First-principles data

BEEF-vdW (Quantum ESPRESSO, free layers: 2, layers: 4) predicts that chemisorbed O on 1 ML of Cu on Rh-covered Ru(0001) strained by +3% has an adsorption energy of oxygen at a coverage of 1/4 ML of -1.89 eV, an adsorption energy of oxygen on increasing the coverage from 1/4 to 1/2 ML of -0.87 eV and an O adsorption energy (θ = 1/2 → 1 ML) of 0.429 eV. r2SCAN (our DFT code, free layers: 2, k points: 12, layers: 4, vacuum ang: 18) predicts that chemisorbed oxygen on Nb(110) with +2% lattice strain has an adsorption energy of oxygen at a coverage of 1/4 ML of -5.15 eV and a ΔΦ at 1/4 ML of -0.17 eV.